Simulation summary

| Crystal | Case | Method | Remark | Initial-state O 1s binding-energy shift (relative to its element's mean in the defect-free film) [eV] | Initial-state O 1s binding-energy shift (relative to the same atom without the defect) [eV] |
|---|---|---|---|---|---|
| amorphous InGaZnO4 of low density (5.53 g/cm³) | O atom (bonded to 1 Ga and 2 Zn; to 1 Ga and 3 Zn without the defect; 1.77 Å from the defect) at interstitial H (charge -1; as a hydroxyl; nearest metals Zn at 2.3 Å, Zn at 2.4 Å, Ga at 3.0 Å, In at 3.0 Å and Zn at 3.0 Å) | DFT-r2SCAN | not checked against measurements; a learned potential made the glass; metals trap two of the electrons, and in HSE06 such forms are almost never as stable as charge +1; includes a lasting rearrangement of the glass; without the cell's charged background, about 0.2 eV higher per unit of positive charge; with the core hole its sign may differ | -0.37 | -0.72 |